At the r2SCAN+rVV10 level, monoclinic Nb2Se3(10-1) grown on orthorhombic CuTe(001) shows an interface separation energy of 0.318 J m-2, a closest atomic contact across the interface of 3.56 Å and a contact potential difference Φ(film) − Φ(substrate) of 0.164 eV. At the r2SCAN+rVV10 level, cubic BaF2(110) grown on rhombohedral RbLaS2(10-14), lattice match 2 shows an interface separation energy of 0.672 J m-2, a closest atomic contact across the interface of 2.48 Å and an interface dipole Δ of -1.34 eV. At the r2SCAN+rVV10 level, face-centered cubic Pb(111) grown on MgCu2-type YPt2(111) shows an interface separation energy of 1.96 J m-2, a closest atomic contact across the interface of 2.80 Å and a contact potential difference Φ(film) − Φ(substrate) of -0.148 eV. At the r2SCAN+rVV10 level, cubic SrMg(110) grown on cubic FeCo(110) shows an interface separation energy of 2.41 J m-2, a closest atomic contact across the interface of 2.69 Å and a contact potential difference Φ(film) − Φ(substrate) of -2.07 eV. At the r2SCAN+rVV10 level, hexagonal Ta2GaC(0001) grown on hexagonal V2AlC(0001) shows an interface separation energy of 5.79 J m-2, a closest atomic contact across the interface of 2.56 Å and a contact potential difference Φ(film) − Φ(substrate) of 0.293 eV. At the r2SCAN+rVV10 level, Fm-3m Al(100) on Fm-3m BaS(100) (remark: this method failed a lab check: work of separation) shows an interface separation energy of 0.564 J m-2. According to r2SCAN+rVV10, Cm AlGa3N4(010) [wurtzite (11-20)] on I-42d MgGeP2(100) has an interface separation energy of 1.28 J m-2, a closest atomic contact across the interface of 1.78 Å and an interface dipole Δ of -0.325 eV. According to r2SCAN+rVV10, P6/mmm MgB2(0001) on P63/mmc Ru(0001), fit 2 has an interface separation energy of 5.62 J m-2, a closest atomic contact across the interface of 2.05 Å and a contact potential difference Φ(film) − Φ(substrate) of 0.832 eV. According to r2SCAN+rVV10, F-43m GaAs(110) on P21/c Ca3WO6(010) has an interface separation energy of 1.24 J m-2, a closest atomic contact across the interface of 1.90 Å and an interface dipole Δ of 1.22 eV. According to r2SCAN+rVV10, tetragonal AlInP2(001) [zincblende (100)] grown on orthorhombic Bi2O2S(110) has an interface separation energy of 0.613 J m-2, a closest atomic contact across the interface of 2.14 Å and an interface dipole Δ of 0.700 eV. According to r2SCAN+rVV10, hexagonal MoTe2(0001) grown on orthorhombic InBr(010), lattice match 2 has an interface separation energy of 0.336 J m-2, a closest atomic contact across the interface of 3.61 Å and an interface dipole Δ of 0.0395 eV. According to r2SCAN+rVV10, orthorhombic CsS(011) grown on orthorhombic RuP2(001), lattice match 2 has an interface separation energy of 0.962 J m-2, a closest atomic contact across the interface of 2.32 Å and an interface dipole Δ of -3.09 eV. At the r2SCAN+rVV10 level, Cu3Au-type VIr3(111) grown on tetragonal Sr3SiO5(110) (remark: this method failed a lab check: work of separation) shows an interface separation energy of 1.49 J m-2. According to r2SCAN+rVV10, cubic TiIr3(111) grown on cubic HoTl(111) has an interface separation energy of 3.47 J m-2, a closest atomic contact across the interface of 2.81 Å and a contact potential difference Φ(film) − Φ(substrate) of 1.05 eV. According to r2SCAN+rVV10, trigonal Ni2In3(01-11) grown on Cu3Au-type HfIr3(110) has an interface separation energy of 3.49 J m-2, a closest atomic contact across the interface of 2.40 Å and a contact potential difference Φ(film) − Φ(substrate) of -0.451 eV. According to r2SCAN+rVV10, triclinic In4Sn3O12(01-1) grown on tetragonal ZnF2(110) has an interface separation energy of 1.16 J m-2, a closest atomic contact across the interface of 1.93 Å and an interface dipole Δ of -1.00 eV.